ZnCd4Se2S3 (space group C2, monoclinic)
functional: DFT (LDA)
remark: doubtful: it includes the strain energy of another functional's geometry
energy of mixing from ZnCd4Se5 and ZnCd4S5 in the I-4 structure: 2.564 meV/atom